PET-OMAD-S (machine-learned potential) gives the (100) surface of WRh2Cu [I4/mmm] (3.9 Å film) a surface energy of 2.45 J/m2. GGA-PBEsol predicts that Li6UO6 (10-11) [R-3m] (5.2 Å thick) has a surface energy of 0.48 J/m2. GGA-PBEsol gives Pd2Ni2AgIn5 (11-20) [P3m1] (8.8 Å thick) a surface energy of 1.07 J/m2. GGA-PBEsol gives Nb2WCN2 (11-20) [P-6m2] (7.3 Å thick) a surface energy of 3.04 J/m2. BEEF-vdW gives Zr5TaZn4 (110) [P4/mmm] (7.1 Å thick) (remark: doubtful: it includes the strain energy of another functional's geometry) a surface energy of 1.72 J/m2. HSE gives Cs2Pb2STe2 (010) [C2/m] (7.9 Å thick) a surface energy of 0.15 J/m2. r²SCAN predicts that Ru2CoAl3 (100) [P4/nmm] (6.2 Å thick) (remark: doubtful: it includes the strain energy of another functional's geometry) has a surface energy of 2.41 J/m2. GGA-PBEsol gives Ta5Mo2 (101) [I4/mmm] (9.6 Å thick) a surface energy of 3.17 J/m2. r2SCAN+rVV10 gives Ti2RuCoSi2 (100) [Pmn21] (7.6 Å thick) a surface energy of 2.90 J/m2. LDA gives GaAl2P3 (010) [Cmc21] (10.0 Å thick) (remark: doubtful: it includes the strain energy of another functional's geometry) a surface energy of 0.99 J/m2. r2SCAN+SOC predicts that PdAgF4 (001) [P21/c] (11.2 Å thick) (remark: doubtful: it includes the strain energy of another functional's geometry) has a surface energy of 0.36 J/m2. LDA gives Y2S3 (010) [Pnma] (5.7 Å thick) (remark: doubtful: it includes the strain energy of another functional's geometry) a surface energy of 1.15 J/m2.